Calculated properties

With DFT (r2SCAN), we obtain for V2WOs (space group #225) a bulk modulus of 291 GPa. Calculations on Hg2TeCl2 (space group #11) with r²SCAN+rVV10 yield a ΔEf of -0.6 eV/atom. With DFT (r2SCAN), we obtain for Ni4B3 (space group #15) a total magnetic moment per atom of 0.0 μB per atom. Calculations on CsCuWS4 (space group I-4) with DFT-PBE yield a volumetric mass density of 4.12 g/cm³, an energy relative to the most stable decomposition products of -24 meV/atom and a crystal binding energy relative to isolated atoms of 4.34 eV/atom. Calculations on Cu5Co3Mn2S8 (space group #121) with DFT (r2SCAN) yield a volumetric mass density of 4.64 g/cm³, an energy relative to the most stable decomposition products of 102 meV/atom, a crystal binding energy relative to isolated atoms of 3.99 eV/atom and a N(EF) of 0.24 per eV per atom. With DFT (r2SCAN), we obtain for Na2PbSnO4 (space group #13) a volume of 14 Å³ per atom. With r²SCAN+rVV10, we obtain for PbSbO2Br (space group #63) a ΔEf of -1.4 eV/atom. Calculations on Pb2InBr5 (space group #140) (gap: HSE06, wavelength: 589, thickness: 500) with r²SCAN+rVV10 with independent particles and HSE06's gap, at 589 nm yield a real part of the refractive index at 589 nm (provided the direct gap exceeds the photon energy) of 2.57 and a birefringence at 589 nm (if below the direct band gap) of 0.072. Calculations on K3As2Br9 (space group #164) with hybrid DFT (HSE06) yield a computed band gap of 2.4 eV. Calculations on SrCoNi4 (space group #65) with DFT (r2SCAN) yield a computed band gap of 0.0 eV. Calculations on Sc2CoRh (space group #225) with DFT (r2SCAN) yield a total magnetic moment per atom of 0.0 μB per atom. With DFT (r2SCAN), we obtain for NpIr2Ge2 (space group #11) a ΔEf of -0.7 eV/atom. With PBE0, we obtain for Cs2PbCdF6 (space group #225) a computed band gap of 5.9 eV. Calculations on Ni3MnCl8 (space group #166) with r²SCAN+U yield a ΔEf of -1.2 eV/atom. Calculations on MoRuP (space group #62) with DFT (r2SCAN) yield a volumetric mass density of 9.36 g/cm³, an energy relative to the most stable decomposition products of -40 meV/atom, a crystal binding energy relative to isolated atoms of 5.67 eV/atom and a N(EF) of 0.41 per eV per atom. With DFT (r2SCAN), we obtain for MnTh2N3 (space group #71) a volumetric mass density of 10.76 g/cm³, a crystal binding energy relative to isolated atoms of 6.48 eV/atom and a N(EF) of 0.25 per eV per atom. In the lab, it shows a density of 10.796 g/cm³ (from lattice constants).